With r2SCAN+rVV10, we obtain for Ba2TlSbTe4 (C2/m) an atomic volume of 38 Å^3/atom.
Calculations on C4N2Cl8 (C2/m) with r2SCAN+D4 yield an atomic volume of 25 Å^3/atom.
Calculations on PCl5 (P4/n) with r2SCAN+D4 yield an atomic volume of 26 Å^3/atom.
Calculations on MnLi2N2 (Ibam) with r2SCAN+rVV10 yield an atomic volume of 10 Å^3/atom.
With DFT (r2SCAN), we obtain for BaSiO3 (P2_12_12_1) an atomic volume of 16 Å^3/atom.
Calculations on TaV4N5 (P-6m2) with DFT (r2SCAN) yield an atomic volume of 9 Å^3/atom.
Calculations on SOF4 (C2/c) with r2SCAN+rVV10 yield an atomic volume of 11 Å^3/atom.
Calculations on SrCd(SeO4)2 (P321) with DFT (r2SCAN) yield an atomic volume of 16 Å^3/atom.